Computed values

| Formula | Symmetry | Case | Method | Remark | Result |
|---|---|---|---|---|---|
| Mg2Au2Ag3 | #12 | (100)-oriented surface, 8.8 Å thick film | MS0 | - | work function 3.55 eV |
| Zr2CuSi4 | #63 | (001)-oriented surface, 3.7 Å thick film | PET-OMat-S (machine-learned potential) | - | surface energy σ 1.45 J m-2 |
| magnesium hafnate | #148 | neutral magnesium antisite on the hafnium site, 70-atom simulation cell, with respect to the elemental phases | optB88-vdW | doubtful: it includes the strain energy of another functional's geometry | formation energy 7.44 eV |
| Hf7C2N5 | #139 | molybdenum substitutional on hafnium (site 3 of 4), 14.3% Mo-doped | AM05 | - | DOS within ~0.4 eV of E_F 0.325 states/eV per atom |